At the revPBE level, Hf2TaC3 [P-3m1] shows an electronic density of states near the Fermi level (within about 0.2 eV) of 0.225 states/eV per atom.
At the GGA-PBEsol level, MnPt [R3̄m, no. 166] (remark: not the ground state) shows a bulk modulus of 177 GPa.
According to GGA-PBEsol, L12 Fe₃Ni has a bulk modulus of 180 GPa.
At the GGA-PBEsol level, CaIn₁₀Rh₂Zr [Pmmm, no. 47] (remark: doubtful: it includes the strain energy of another functional's geometry) shows a formation energy from the elements of -0.4 eV atom⁻¹.
According to GGA-PBE, CoNiPt₂ [Cmmm, no. 65] (biaxially strained by -1% in the (010) plane) has a net magnetization of 0.9 μ_B/atom.
At the LAK level, CMoNbSi [R3m, no. 160] shows an electronic density of states near the Fermi level (within about 0.2 eV) of 0.813 states/eV per atom and an average band velocity magnitude at E_F of 3.680 10⁵ m/s.
According to PET-OMat-S (machine-learned potential), Ge₂N₈SiSn₃ [Pm, no. 6] (biaxially strained by -2% in the (001) plane) has a mean atomic volume of 14 A^3/atom.
At the GGA-PBEsol level, a sheet of BiSbSe3 shows a lowest zone-centre optic mode frequency (negative when imaginary) of 45.37 cm⁻¹.
According to r²SCAN, half-Heusler HfCoBi [F-43m] has a directionally averaged hole effective mass (harmonic mean) of 0.363 m0.
According to r²SCAN, AlAs₂Ga₂P [P3m1, no. 156] (biaxially strained by +0.75% in the (112̄0) plane) has a lowest zone-centre optic mode frequency (negative when imaginary) of 61.18 cm⁻¹, an average high-frequency dielectric constant of 9.832 and a n_avg (long-wavelength limit, mean over directions) of 3.135.
At the GGA-PBE level, GeSb2SeTe3 [Imm2] shows a mean atomic volume of 33 A^3/atom.
At the GGA-PBE level, O₄VW [P2₁/c, no. 14] shows an electronic density of states near the Fermi level (within about 0.4 eV) of 0.551 states/eV per atom, a spin polarization near the Fermi level of 28.07 % and a maximum atom-resolved spin moment of 1.830 μB.
When Cl3CsGe (hexagonal) is measured, the density is 3.15 g/cm³ (298 K). According to GGA-PBEsol, Cl₃CsGe [R3m, no. 160] has a mass per unit volume of 3.578 g/cm³, a ⟨d_NN⟩ of 2.699 Å, a length of lattice vector a of 7.412 Å, a cell parameter along the c axis of 9.126 Å and a mean bond length between the Cl site and its 2 nearest neighbours of 2.627 Å.
At the DFT-LDA level, AsNi₂PSe₆ [Cm, no. 8] (biaxially strained by -2.4% in the (001) plane) shows an electronic density of states near the Fermi level (within about 0.2 eV) of 0.650 states/eV per atom, an E_strained − E_unstrained of 11.73 meV per atom and an average in-plane stress (σ_xx + σ_yy)/2 (tensile > 0) of -4.125 GPa.
At the HSE06@PBE level, O₆Si₂Zr [C222, no. 21] shows a theoretical band-gap energy of 6.8 eV.
According to GGA-PBEsol, Ba2ZrTiO6 [P4/mmm] (-2.4% biaxial strain in the (001) plane) has a mean atomic volume of 13 A^3/atom.